Calculated properties

| Compound | Space group | Functional | Remark | Result |
|---|---|---|---|---|
| Fm-3m SrF2(110) on Pbcn MgTe2O5(110), fit 2 | - | r²SCAN+rVV10 with HSE06 band edges | - | VBO (film − the substrate) -3.33 eV; CBO (film − the substrate) 2.47 eV |
| Si0.6Al0.4O1.1N0.47 on top of 4H-SiC | - | dielectric-dependent PBE0 | a learned potential made the glass | theoretical Eg (insulator) 6.28 eV |
| Fd-3m SrPd2(100) on Fm-3m LiBr(100) | - | r²SCAN+rVV10 | - | minimum atom–atom distance between film and substrate 2.76 Å; potential step due to the interface dipole 0.618 eV |
| C2/m In2Si2O7(010) on Fm-3m PbTe(110) | - | r²SCAN+rVV10 | - | interfacial work of separation 1.26 J/m^2; minimum atom–atom distance between film and substrate 2.26 Å; potential step due to the interface dipole -0.256 eV |
| F-43m BP(100) on P63mc AlN(10-10), fit 3 | - | r²SCAN+rVV10 with HSE06 band edges | - | VBO (film − the substrate) 2.11 eV; CBO (film − the substrate) -1.58 eV |
| Pnma Ir2Si(100) on Pnma SnS(100) | - | r²SCAN+rVV10 | this method failed a lab check: work of separation | interfacial work of separation 2.22 J/m^2 |
| F-43m ZnTe(110) on Pnma GeSe(001) | - | r²SCAN+rVV10 | - | interfacial work of separation 0.273 J/m^2; minimum atom–atom distance between film and substrate 2.48 Å; potential step due to the interface dipole 0.0764 eV |
| Hf18Mo8B3 | C2/m | DFT (r2SCAN) | - | net magnetic moment μ 0.00 Bohr magnetons per atom |
| Pm-3m CsHgF3(100)/Ia-3 In2O3(100) | - | r²SCAN+rVV10 with HSE06 band edges | - | VBO (film − the substrate) 0.293 eV; CBO (film − the substrate) 0.0215 eV |
| I4/mmm Y2BiO2(001) contact on Pm-3m SrTiO3(100) | - | r²SCAN+rVV10 with HSE06 band edges | this method failed a lab check: a barrier's change between two metals on one substrate | n-SBH -0.0232 eV; p-SBH 3.36 eV |
| I4/mmm In(101) contact on Fm-3m Xe(111) | - | r²SCAN+rVV10 with HSE06 band edges | this method failed a lab check: a barrier's change between two metals on one substrate | n-SBH 2.77 eV; p-SBH 4.20 eV |
| Sc3Si5 on BeTe(110) | - | r²SCAN with HSE06 band edges | this method failed a lab check: a barrier's change between two contacts on one III–V crystal; this method failed a lab check: a barrier's change between two nitrides or other such compounds on Si or Ge | n-SBH 1.30 eV; p-SBH 1.10 eV |
| cubic Ti3SnN | Pm-3m | DFT (r2SCAN) | - | calculated density 6.17 g/cm³; decomposition energy ΔEd (compound minus competing phases) 96 meV per atom; E_coh 5.40 eV atom⁻¹; D(EF) 0.74 per eV per atom |
| P63/mmc TaS2(0001) on P63mc MoN(10-10), fit 2 | - | r²SCAN+rVV10 | - | interfacial work of separation 1.29 J/m^2; minimum atom–atom distance between film and substrate 2.45 Å; Φ(film) − Φ(substrate) 1.74 eV |
| Fm-3m NaBr(100) on Pa-3 PtP2(100) | - | r²SCAN+rVV10 | - | interfacial work of separation 0.445 J/m^2; minimum atom–atom distance between film and substrate 2.89 Å; potential step due to the interface dipole -1.03 eV |
| P4/nmm CuMnAs(001) contact on Fm-3m MgO(100) | - | r²SCAN+rVV10 with HSE06 band edges | this method failed a lab check: a barrier's change between two metals on one substrate | n-SBH 3.45 eV; p-SBH 3.25 eV |
| P42/mnm MgSb2O6(101) on P21 Te2O5(001) | - | r²SCAN+rVV10 with HSE06 band edges | - | VBO (film − the substrate) 0.144 eV; CBO (film − the substrate) 0.0815 eV |
| trigonal Ca4Bi3Sb | P3m1 | DFT-PBEsol | - | net magnetic moment μ 0.00 Bohr magnetons per atom |
| C2/c ZrMo2O8(001) on Cmc21 Sr2Nb2O7(010) | - | r²SCAN+rVV10 | - | interfacial work of separation 0.956 J/m^2; minimum atom–atom distance between film and substrate 2.06 Å; potential step due to the interface dipole 0.826 eV |
| TiN(100) contact to 1L-WSSe (S side down) | - | r²SCAN+rVV10 with HSE06 band edges | this method failed a lab check: a barrier's change between two contacts, against spectra | n-SBH 0.133 eV; p-SBH 1.80 eV |
| hexagonal Zn4In2O7 | P63/mmc | DFT (r2SCAN) | - | mean atomic volume 12.6 Å^3/atom |
| Fm-3m Au(100) on P4/nmm PbClF(001) | - | r²SCAN+rVV10 | this method failed a lab check: work of separation | interfacial work of separation 0.496 J/m^2 |
| P63mc BeO(0001)A on R-3c LaAlO3(10-11), coincidence cell 2 | - | r²SCAN+rVV10 | - | interfacial work of separation 2.73 J/m^2; minimum atom–atom distance between film and substrate 1.49 Å; potential step due to the interface dipole -1.02 eV |
| Fm-3m TiN(100) on P6/mmm VB2(10-12) | - | r²SCAN+rVV10 | - | interfacial work of separation 3.50 J/m^2; minimum atom–atom distance between film and substrate 1.97 Å; Φ(film) − Φ(substrate) -1.05 eV |